Pt₃Ga, (101)-oriented film, roughly 9 angstroms thick by DFT (PBEsol) -> electron work function 5.23 eV
CaVB4 (space group P6/mmm), (11-20) surface, 9.1 Å film by r2SCAN meta-GGA -> electron work function 3.33 eV